First-principles data

* InGaZnO4 quenched into the amorphous state at 3 K ps⁻¹, 14 O atoms (those within 4 Å of the defect) at interstitial H (charge -1; as H on metal; nearest metals Zn at 1.8 Å, Zn at 2.0 Å, Ga at 2.0 Å, Ga at 2.8 Å and Zn at 3.1 Å): r2SCAN (remark: not checked against measurements; a learned potential made the glass; usually not the lowest form at this charge; without the cell's charged background, about 0.2 eV higher per unit of positive charge) average defect-induced change in the initial-state O 1s binding energy of the same atoms -0.17 eV
* amorphous Ta2O5 between TiN(001) electrodes with 5.2 more O per nm², model's 22 O atoms bonded to one Ta and one Ti in the amorphous Ta2O5 in a stack: PBEsol on r2SCAN geometries (remark: atoms' shifts narrowly missed their lab check; one small model of the interface; the shift's zero is unsure by a few tenths of an eV) O 1s ΔBE (initial state, mean) vs. the a-Ta2O5 average at 3–5.5 Å from the metal -0.04 eV, minimum O 1s initial-state CLS with respect to the average line position 3–5.5 Å from the metal in a-Ta2O5 -0.22 eV, maximum initial-state O 1s core-level shift relative to the mean line in amorphous Ta2O5 3 to 5.5 Å from the metal 0.23 eV